Simulation summary

[HSE06 + a hydrogenic model with r2SCAN's band mass] alpha-germanium(II) telluride, Er-for-Ge substitution (remark: spin-orbit coupling matters here, and is left out; this method missed its lab check; 4f levels left out): ε(1+/0) − E_v = 0.73 eV, E_c − ε(1+/0) = 0.00 eV
[DD-RSH-CAM] wurtzite beryllium monoxide, vanadium-for-Be substitution (remark: less sure for a partly filled d or f shell; the host's gap may be too wide; this method missed its lab check): ε(0/1-) − E_v = 9.27 eV, E_c − ε(0/1-) = 2.40 eV
[r2SCAN] wurtzite aluminium nitride (space group P6₃mc), N on the Al site, total magnetic moment 0 μB for q = +2 and 1 μB for q = +1 (remark: this method missed its lab check): ε(2+/1+) − E_v = 0.61 eV, E_c − ε(2+/1+) = 4.30 eV
[r2SCAN with HSE06 band edges] monoclinic gallium sesquioxide, interstitial Pt atom (remark: a lower state may be missing; spin-orbit coupling matters here, and is left out; less sure for a partly filled d or f shell; an unsure finite-size correction; the host's gap may be too narrow): ε(4+/2+) − E_v = 1.69 eV, E_c − ε(4+/2+) = 2.51 eV
[r2SCAN with HSE06 band edges] rhombohedral ordered PbZr₀.₅Ti₀.₅O₃ (space group R3m), interstitial Ni atom (remark: a lower state may be missing; less sure for a partly filled d or f shell; the host's gap is unsure): ε(4+/3+) − E_v = 0.66 eV, E_c − ε(4+/3+) = 3.22 eV, ε(3+/2+) − E_v = 1.13 eV, E_c − ε(3+/2+) = 2.75 eV, ε(2+/1+) − E_v = 2.15 eV, E_c − ε(2+/1+) = 1.73 eV
[r2SCAN+rVV10 with HSE06 band edges] ZnTe (space group F-43m), F on Te's site (remark: spin-orbit coupling matters here, and is left out; this method missed its lab check): ε(1+/1-) − E_v = 1.27 eV, E_c − ε(1+/1-) = 1.05 eV
[rev-vdW-DF2] a vacancy of W beside an adatom of H in free-standing monolayer 2H-WSe2 (remark: such values missed their lab check): ε(1+/0) − E_v = 0.07 eV, E_c − ε(1+/0) = 1.53 eV, (+1/0) charge transition level relative to the vacuum level = -5.24 eV, ε(0/1-) − E_v = 0.97 eV, E_c − ε(0/1-) = 0.63 eV, (0/-1) charge transition level relative to the vacuum level = -4.35 eV
[DD-r2SCAN] germanium-I, substitutional Ta atom, lowest-energy configuration for each charge state: ε(0/1-) − E_v = 0.23 eV, dε(0/-1)/dP, referenced to the VBM = 4 meV/GPa, pressure dependence of the (0/-1) level depth below E_C, d(E_C − E_T)/dP = 45 meV/GPa
[HSE06] zinc-blende indium monophosphide, interstitial Fe atom (remark: a lower state may be missing; less sure for a partly filled d or f shell; this method missed its lab check): ε(2+/1+) − E_v = 0.64 eV, E_c − ε(2+/1+) = 0.78 eV
[DD-r2SCAN] rutile tin(IV) oxide (space group P4₂/mnm), complex of an Al-for-Sn substitution and a F-for-O substitution, lowest-energy configuration for each charge state (remark: its two charges lie on unlike sites or axes; not checked against measurements): ε(1+/0) − E_v = 0.99 eV, dε(+1/0)/dP, referenced to the VBM = -6 meV/GPa, pressure dependence of the (+1/0) level depth below E_C, d(E_C − E_T)/dP = 60 meV/GPa
[r2SCAN with HSE06 band edges] 3C-carborundum, Zn-for-Si substitution: ε(1-/2-) − E_v = 1.56 eV, E_c − ε(1-/2-) = 0.67 eV
[dielectric-dependent range-separated hybrid r2SCAN] interstitial Pd inside the layer in free-standing monolayer 2H-MoS2 (remark: the same atoms are lower as another defect; such values missed their lab check): ε(0/1-) − E_v = 2.21 eV, E_c − ε(0/1-) = 0.55 eV, (0/-1) charge transition level relative to the vacuum level = -4.45 eV
[G0W0 from r2SCAN + r2SCAN+rVV10 relaxation energies] wurtzite CdS (space group P63mc), interstitial O (remark: a lower state may be missing; not converged with the cell's size; not checked against measurements): ε(1+/0) − E_v = 0.53 eV
[HSE06] beta-Si3N4 (space group P63/m), Sb on Si's site (remark: the host's gap may be too narrow; this method missed its lab check): ε(1+/1-) − E_v = 2.91 eV, E_c − ε(1+/1-) = 2.86 eV, ε(1-/3-) − E_v = 5.06 eV, E_c − ε(1-/3-) = 0.71 eV
[HSE06] CuAu-type In₀.₅Ga₀.₅As, complex of a Si-for-In substitution and a vacancy on the Ga sublattice, atomically ordered alloy, global-minimum geometry for each charge state q (remark: not checked against measurements): ε(0/1-) − E_v = 0.12 eV, dε(0/-1)/dP, referenced to the VBM = -36 meV/GPa, pressure dependence of the (0/-1) level depth below E_C, d(E_C − E_T)/dP = 140 meV/GPa
[DD-RSH-CAM] orthorhombic ordered Hf₀.₅Zr₀.₅O₂ (space group Cmmm), Gd-for-Zr substitution (remark: a lower state may be missing; the carriers may be the host's own; a charge may not be stable; this method missed its lab check; 4f levels left out): ε(1+/0) − E_v = 0.84 eV, E_c − ε(1+/0) = 5.61 eV
[HSE06] cadmoselite (cadmium(II) selenide), interstitial Cl atom (remark: a lower state may be missing; spin-orbit coupling matters here, and is left out; the guest may have taken a host atom's site; this method missed its lab check): ε(1+/1-) − E_v = 0.93 eV, E_c − ε(1+/1-) = 0.66 eV
[r2SCAN+rVV10] F_S in free-standing monolayer GaS (remark: such values missed their lab check): ε(1+/0) − E_v = 1.47 eV, E_c − ε(1+/0) = 1.34 eV, (+1/0) charge transition level relative to the vacuum level = -5.03 eV, ε(0/1-) − E_v = 1.97 eV, E_c − ε(0/1-) = 0.84 eV, (0/-1) charge transition level relative to the vacuum level = -4.53 eV
[DD-RSH-CAM] monoclinic diarsenic triselenide (space group P2₁/c), C-for-Se substitution, 4e site, 2-fold As coordination, ⟨d⟩ = 2.41 Å (remark: a lower state may be missing): ε(0/2-) − E_v = 1.75 eV, E_c − ε(0/2-) = 0.44 eV
[r2SCAN+rVV10 with spin–orbit coupling] Ge_S point defect in unsupported puckered 2D GeS (remark: an unsure charge correction; such values missed their lab check): ε(2+/1+) − E_v = -0.90 eV, E_c − ε(2+/1+) = 2.85 eV, (+2/+1) charge transition level relative to the vacuum level = -6.23 eV, ε(1-/2-) − E_v = 2.35 eV, E_c − ε(1-/2-) = -0.39 eV, (-1/-2) charge transition level relative to the vacuum level = -2.99 eV
[r2SCAN] wurtzite GaN (space group P63mc), B on Ga's site next to F on N's site, in its lowest form at each charge (remark: its two charges lie on unlike sites or axes; not checked against measurements): ε(2+/0) − E_v = 2.15 eV, dε(+2/0)/dP, referenced to the VBM = -11 meV/GPa, pressure dependence of the (+2/0) level depth below E_C, d(E_C − E_T)/dP = 46 meV/GPa
[dielectric-dependent range-separated hybrid r2SCAN] 2H-WS₂ (monolayer, free-standing), defect: V_W (remark: such values missed their lab check): ε(1+/0) − E_v = 0.27 eV, E_c − ε(1+/0) = 2.66 eV, (+1/0) charge transition level relative to the vacuum level = -6.16 eV, ε(0/1-) − E_v = 1.58 eV, E_c − ε(0/1-) = 1.35 eV, (0/-1) charge transition level relative to the vacuum level = -4.85 eV
[rev-vdW-DF2] Se-site C in free-standing 1T-ZrSe₂ single layer (remark: depends on the cell's size; one charge is never the lowest in HSE06 (negative U); such values missed their lab check): ε(0/1-) − E_v = 0.16 eV, E_c − ε(0/1-) = 0.30 eV, (0/-1) charge transition level relative to the vacuum level = -5.60 eV
[HSE06] N on Se's site beside a vacancy of Se in the same plane in free-standing monolayer 2H-MoSe2 (remark: the defect holds the carrier little better than the perfect sheet does; such values missed their lab check): ε(1-/2-) − E_v = 2.33 eV, E_c − ε(1-/2-) = -0.35 eV, (-1/-2) charge transition level relative to the vacuum level = -3.40 eV
[HSE06] InAl7N8 (space group Cm), Co on Al's site, an ordered alloy, on the 4b site with 4 N neighbours at a mean 1.89 Å (remark: less sure for a partly filled d or f shell; the host's gap may be too narrow; this method missed its lab check): ε(1+/0) − E_v = 0.43 eV, E_c − ε(1+/0) = 4.12 eV, ε(0/1-) − E_v = 2.06 eV, E_c − ε(0/1-) = 2.49 eV
[r2SCAN+rVV10 with spin–orbit coupling] a vacancy of Te in free-standing monolayer GaTe (remark: such values missed their lab check): ε(0/1-) − E_v = 1.31 eV, E_c − ε(0/1-) = 0.40 eV, (0/-1) charge transition level relative to the vacuum level = -4.09 eV, ε(1-/2-) − E_v = 1.92 eV, E_c − ε(1-/2-) = -0.21 eV, (-1/-2) charge transition level relative to the vacuum level = -3.49 eV
[HSE06] monoclinic hafnium(IV) oxide, F-for-O substitution, at the 4e position, surrounded by 3 hafnium and 1 oxygen atoms averaging 2.19 Å away (remark: a charge may not be stable; the host's gap may be too narrow; this method missed its lab check): ε(1+/0) − E_v = 5.50 eV, E_c − ε(1+/0) = 0.18 eV, ε(0/1-) − E_v = 5.63 eV, E_c − ε(0/1-) = 0.06 eV
[rev-vdW-DF2] an adatom of Se on free-standing monolayer GeSe (puckered) (remark: a carrier spreads over the cell; one charge is never the lowest in HSE06 (negative U); an unsure charge correction; such values missed their lab check): ε(1-/2-) − E_v = 0.98 eV, E_c − ε(1-/2-) = 0.21 eV, (-1/-2) charge transition level relative to the vacuum level = -3.73 eV
[HSE06] wurtzite zinc monoxide, complex of a Cu-for-Zn substitution and a vacancy on the O sublattice, lowest-energy configuration for each charge state (remark: not checked against measurements): ε(1+/1-) − E_v = 2.01 eV, dε(+1/-1)/dP, referenced to the VBM = -68 meV/GPa, pressure dependence of the (+1/-1) level depth below E_C, d(E_C − E_T)/dP = 85 meV/GPa
[HSE06] GeSi3 (space group P-4m2), Bi on Ge's site, an ordered alloy (remark: spin-orbit coupling matters here, and is left out; a less sure level; may be too deep; this method missed its lab check): ε(1+/0) − E_v = 0.78 eV, E_c − ε(1+/0) = 0.14 eV
[r2SCAN with HSE06 band edges] baddeleyite (zirconium(IV) oxide), N-for-O substitution, at the 4e position, surrounded by 3 zirconium and 1 oxygen atoms averaging 2.21 Å away (remark: an unsure finite-size correction; the carriers may be the host's own; a charge may not be stable; the host's gap may be too narrow; this method missed its lab check): ε(5+/4+) − E_v = 0.44 eV, E_c − ε(5+/4+) = 4.76 eV
[DD-r2SCAN] sinoite (disilicon dinitride oxide), vacancy on the O sublattice, lowest-energy configuration for each charge state (remark: not checked against measurements): ε(2+/0) − E_v = 2.17 eV, dε(+2/0)/dP, referenced to the VBM = -38 meV/GPa, pressure dependence of the (+2/0) level depth below E_C, d(E_C − E_T)/dP = 102 meV/GPa